First-principles data

When Ir$_3$B [Cmcm, No. 63] is calculated with the learned potential PET-MAD, at its own relaxed structure and not DFT's, the volume in a learned potential, at its own relaxed structure is 12.43 Å³ per atom, the formation energy in a learned potential, at its own relaxed structures is -0.006 eV per atom and the energy above rivals in a learned potential, at its own relaxed structures is 172 meV per atom.